Simulation summary

With r2SCAN+rVV10, we obtain for one N2 molecule in amorphous SiO2 of ordinary density, built by bond switching (at one cell's bottleneck, in a ring of 8 Si and 8 O atoms, centred 2.03 Å from the nearest atom of the undisturbed glass, closest contact N to O 2.52 Å, at the transition state) (remark: the glass is a bond-switching model; the top is approximate, as no saddle converged) a harmonic wavenumber of the guest with the glass held still (highest mode) of 2490 cm-1, a harmonic wavenumber of the guest with the glass held still (2nd highest mode) of 300 cm-1, a harmonic wavenumber of the guest with the glass held still (3rd highest mode) of 290 cm-1, a harmonic wavenumber of the guest with the glass held still (4th highest mode) of 130 cm-1 and a harmonic wavenumber of the guest with the glass held still (5th highest mode) of 110 cm-1.

Calculations on one He atom in methyl-terminated OSG (SiCOH) with Me/Si ≈ 0.67 (Si₂₇C₁₈O₄₅H₅₄ cell) (static, min.-energy site, 1 cell, d(center–nearest atom) = 2.96 Å in pristine glass, min. contact d(He···O) = 2.98 Å) with r2SCAN+rVV10 (remark: the glass is a bond-switching model) yield a harmonic wavenumber of the guest with the glass held still (highest mode) of 110 cm-1, a harmonic wavenumber of the guest with the glass held still (2nd highest mode) of 80 cm-1 and a harmonic wavenumber of the guest with the glass held still (3rd highest mode) of 60 cm-1.